Simulation summary

compound & system & theory & remark & result \\
\hline
NaCl-type GaN with 12.5% Li and 25% Ti substitution on the cation sublattice & stress-free, one quasi-random Ga30Ti12Li6N48 cell & r²SCAN & not checked against measurements & lattice constant a 4.237 Å \\
Mg/Ta co-substituted GaN in the layered hexagonal phase, kept flat, with cation-site fractions of 8.33% and 4.17%, respectively & stress-free, one quasi-random Ga42Mg4Ta2N48 cell & GGA-PBEsol & not checked against measurements & lattice constant a 3.341 Å; c lattice parameter 4.676 Å \\